Compound; Space group; System; Theory; Remark; Result; observed
cubic perovskite CaTiO3; -; started as Cmmm; DFT (PBEsol); doubtful: it includes the strain energy of another functional's geometry; formation energy from the elements -3.20 eV/atom; CaTiO3 (perovskite, orthorhombic, Pnma): formation enthalpy = -1661 kJ/mol (298 K)
Ta-Co compound Ta5Co11; P4mm, tetragonal; -; EAM (force field); -; "Voigt–Reuss–Hill shear modulus 78.37 GPa; modulus of elasticity (Hill average) 210.8 GPa; elastic stiffness constant C11 289.8 GPa; elastic stiffness constant C12 207.5 GPa; elastic stiffness constant C13 193.2 GPa; elastic stiffness constant C33 274.6 GPa"; -
Ta6AlSnC4 (tantalum aluminum tin carbide); P-6m2, hexagonal; -; LAK; doubtful: it includes the strain energy of another functional's geometry; formation energy from the elements -0.51 eV/atom; -
NiCl2 (nickel chloride); -; sheet; HSE06 hybrid DFT; -; electron affinity 4.02 eV; -
Lu2Ge2O5; P-3m1, trigonal; -; DFT (PBE); -; hole conductivity effective mass (directional harmonic mean) 1.674 mₑ; -
PbMg2S2Se; P3m1, trigonal; -; DFT (PBE); -; formation energy from the elements -0.97 eV/atom; -
TiO2 (titanium oxide); P3_121, trigonal; -; SCAN; -; calculated minimum vertical band gap 3.825 eV; TiO2 (anatase, I41/amd): smallest direct gap = 3.5 eV
GeSi2O6; C2; -; GW (G0W0 from PBE); -; calculated energy band gap 7.66 eV; -
BaHfZn2; P4/mmm; -; r2SCAN meta-GGA; -; wavenumber of the lowest-lying optical phonon at the Brillouin zone centre (negative if imaginary) 63.60 cm^-1; -
Ga5AlP6 (gallium aluminum phosphide); P3m1, trigonal; -0.5% biaxial strain in the (0001) plane; DFT (PBE); -; perpendicular strain ε_⊥ along the (0001) normal 0.183 %; -
LiInO2; P4/nmm; +1.5% biaxial strain in the (001) plane; HSE06@PBE; -; calculated minimum vertical band gap 2.716 eV; -
L12 Pt3Fe; Pm-3m; -; r2SCAN meta-GGA; not the ground state; "elastic stiffness constant C12 207.8 GPa; elastic stiffness constant C44 116.7 GPa; maximum atom-resolved spin moment 3.522 μ_B; ν_H 0.340; longitudinal sound speed in the polycrystalline material 4.498 km/s; shear sound speed (polycrystalline) 2.216 km/s"; ordered moment = 3.3 μB (Cu3Au type, for Fe, 0 K, saturation moment)
Zr2CO; R-3m, rhombohedral; -; DFT (PBEsol); doubtful; c 16.10 Å; -
In6P2As3Sb; P3m1, trigonal; +2% biaxial strain in the (0001) plane; r2SCAN meta-GGA; -; calculated energy band gap 0.00 eV; -
Li2TaNbS6 (lithium tantalum niobium sulfide); R3, rhombohedral; -; optB86b-vdW; -; electron band mass 0.55 mₑ; -
SiC; Cm, monoclinic; -; WC; -; electronic density of states near the Fermi level (within about 0.2 eV) 0.108 states/eV per atom; -